{"formula": "adsorbed Mo(CO)6 on fluorinated monoclinic-phase HfO2(001) with a bridging F density of 7.6 nm⁻²", "case": "coverage 0.95 per nm², intact", "xc": "RPA+rSE@PBEsol//r²SCAN+rVV10", "remark": "not checked against measurements; one of several forms of this termination; the surface is metastable, as it has a lower form", "adsorption energy, defined as E(adsorbate/surface) − E(surface) − E(free adsorbate) [eV]": -1.00}
{"formula": "Si(OEt)4 adsorbed on a free monolayer of MoS2", "case": "coverage 0.72 per nm², intact", "xc": "ωB97M-V//r²SCAN+rVV10", "remark": "not checked against measurements", "adsorption energy, defined as E(adsorbate/surface) − E(surface) − E(free adsorbate) [eV]": -0.89}
{"formula": "C2H6 adsorbed on β-Si3N4(0001) with 6.0 OH and 6.0 NH per nm²", "case": "coverage 0.67 per nm², intact", "xc": "r²SCAN+rVV10", "remark": "not checked against measurements; the surface is metastable, as it has a lower form", "adsorption energy, defined as E(adsorbate/surface) − E(surface) − E(free adsorbate) [eV]": -0.27}
{"formula": "SiBrCl3 on the Si-terminated (111) surface of C54-phase TiSi2", "xc": "r²SCAN+rVV10//rev-vdW-DF2", "remark": "the same calculation in rev-vdW-DF2 missed its lab check", "energy of adsorption (negative = exothermic) [eV]": -0.42, "formation energy w.r.t. HCl(g) + SiH4(g) + HBr(g) + H2(g) [eV]": -3.69}
{"formula": "HBr adsorption on Ge(100)-2×1 with a single H on each atom of every dimer", "case": "coverage 0.78 per nm², intact", "xc": "ωB97M-V//r²SCAN+rVV10", "remark": "not checked against measurements", "adsorption energy, defined as E(adsorbate/surface) − E(surface) − E(free adsorbate) [eV]": -0.23}
{"formula": "B(OEt)3 adsorbed on bare Cu(111)", "case": "coverage 0.67 per nm², intact", "xc": "vdW-DF2", "remark": "the same calculation in r2SCAN+rVV10 missed its lab check", "adsorption energy, defined as E(adsorbate/surface) − E(surface) − E(free adsorbate) [eV]": -0.73}
{"formula": "cyclo-[C(C(CH3)2)CHCHC(CH2)CHCH] on Ru(0001)", "xc": "r²SCAN+rVV10//rev-vdW-DF2", "remark": "the same calculation in rev-vdW-DF2 missed its lab check", "energy of adsorption (negative = exothermic) [eV]": -5.11, "formation energy with CH4(g) and H2(g) as reference states [eV]": 7.06}
{"formula": "H2 on the bare surface of amorphous InGaZnO4", "case": "coverage 0.86 per nm², intact", "xc": "HSE06-D3//r²SCAN+rVV10", "remark": "not checked against measurements; one small patch, and a learned potential made the glass", "adsorption energy, defined as E(adsorbate/surface) − E(surface) − E(free adsorbate) [eV]": -0.22}